RbNaMgSb in P4/nmm was studied in r2SCAN meta-GGA, where its bulk modulus equals 17 GPa.

The (0001) surface of PbGa2Al3TaO11 in P63mc was studied in r2SCAN meta-GGA, where its surface energy equals 0.78 J/m2.

NiZnGa in Cmcm was studied in r2SCAN meta-GGA, where its magnetic moment equals 0.00 μB/atom.

Within r2SCAN meta-GGA, Tb4CO3 in P2/c is found to have a depth of absorption at 30.4 nm by TDDFT of 14.2 nm, a depth of absorption at 58.4 nm by TDDFT of 17.6 nm, a reflectance at 30.4 nm by TDDFT of 5.17 % and a reflectance at 58.4 nm by TDDFT of 2 %.